{"compound": "Li₂RhIn", "space_group": "F4̄3m, cubic", "method": "r²SCAN", "unscreened plasma energy of free electrons [eV]": 6.22, "lowest plasmon [eV]": 5.15, "plasmonic quality −ε1/ε2 at 633 nm": 0.91, "sunlight absorbed by an opaque piece [%]": 29, "daylight through a 10 nm film [%]": 36, "mean interband ε2 from 800 to 2500 nm": 29}
{"compound": "K₂Mn(SO₄)F₃", "space_group": "Pbcn, orthorhombic", "method": "r2SCAN+U", "field gradient Vzz (K) [×10²¹ V/m²]": 1.40, "field gradient's asymmetry (K)": 0.74, "quadrupole coupling size (K) [MHz]": 2.04, "highest NQR line (K) [MHz]": 1.11, "field gradient Vzz (Mn) [×10²¹ V/m²]": 5.78, "field gradient's asymmetry (Mn)": 0.77}
{"compound": "NaPuBr₆", "space_group": "R3̄, rhombohedral", "method": "r2SCAN+rVV10", "nearest neighbours (Pu–Br) [Å]": 2.68, "nearest neighbours (Na–Br) [Å]": 2.94}
{"compound": "Sc₃IrGa₅", "space_group": "Amm2, orthorhombic", "method": "r²SCAN", "states at the Fermi level per eV per atom of its element (Sc 3d)": 0.52, "states at the Fermi level per eV per atom of its element (Ir 5d)": 0.35, "states at the Fermi level per eV per atom of its element (Ga 4s)": 0.017, "states at the Fermi level per eV per atom of its element (Ga 4p)": 0.16}
{"compound": "C₂H₈AgN₂O₄Re", "space_group": "P1̄, triclinic", "method": "r2SCAN+rVV10", "elastic constant (C11) [GPa]": 30.7, "elastic constant (C12) [GPa]": 19.2, "elastic constant (C13) [GPa]": 16.9, "elastic constant (C22) [GPa]": 43.9, "elastic constant (C23) [GPa]": 21.2, "elastic constant (C33) [GPa]": 36.3}
{"compound": "ThIr₂Zn₂", "space_group": "P4/mmm, tetragonal", "method": "r²SCAN", "electrons per atom (filled shells, Zn 3d)": 10, "band centre from the Fermi level (filled shells, Zn 3d) [eV]": -7.51}
{"compound": "BaHfF6", "space_group": "R-3m", "method": "r²SCAN", "field gradient Vzz (Ba) [×10²¹ V/m²]": 10.2, "field gradient's asymmetry (Ba)": 0.00, "quadrupole coupling size (Ba) [MHz]": 58.5, "highest NQR line (Ba) [MHz]": 29.2, "field gradient Vzz (Hf) [×10²¹ V/m²]": -14.7, "field gradient's asymmetry (Hf)": 0.00}
{"compound": "Li₃Ca₂RuO₆", "space_group": "C2/m, monoclinic", "method": "r2SCAN shifted to the HSE06 gap", "onset of direct absorption at 1 per μm [eV]": 3.11, "theoretical onset above band gap [eV]": 0.07, "onset of direct absorption at 10 per μm [eV]": 3.29, "direct absorption at 589 nm [per μm]": 0.00, "efficiency of an ideal solar cell 0.5 μm thick by direct absorption [%]": 2.6}
{"compound": "KCdNpBr₆", "space_group": "P3̄1c, trigonal", "method": "r2SCAN+U", "formation energy [eV/atom]": -1.66}
{"compound": "B2 TaMo", "method": "r²SCAN", "absorption of a small sphere in water (400 to 700 nm) [μm²/μm³]": 13, "absorption of a small sphere in water (700 to 1350 nm) [μm²/μm³]": 4.2}
{"compound": "La₂AgSi₃", "space_group": "Imm2, orthorhombic", "method": "r²SCAN", "volume [Å³/atom]": 22.5}
{"compound": "MgAg₈Sn₂", "space_group": "C2/m, monoclinic", "method": "r²SCAN", "reflectance (450 nm) [%]": 73, "reflectance (550 nm) [%]": 75, "reflectance (633 nm) [%]": 75, "reflectance (650 nm) [%]": 75}
{"compound": "Ta₅Mn₄Pd", "space_group": "P4/mmm, tetragonal", "method": "r²SCAN", "theoretical band gap with spin-orbit coupling [eV]": 0.00}
{"compound": "ordered KTe₀.₅Se₁.₅", "space_group": "P2₁/c, monoclinic", "method": "r2SCAN+rVV10", "shear modulus [GPa]": 6.1, "Young's modulus [GPa]": 15.9, "Poisson ratio": 0.30, "density [g/cm³]": 3.55, "hydrostatic bulk modulus [GPa]": 13.2, "universal anisotropy index": 4.0}
{"compound": "BaCr₁₀O₁₅", "space_group": "Cmce, orthorhombic", "method": "HSE", "sizes of the largest moments within atomic spheres (Cr) [μB]": 2.80}
{"compound": "Fr2CeAgI6", "space_group": "Fm-3m", "method": "r2SCAN+U", "theoretical band gap [eV]": 2.03}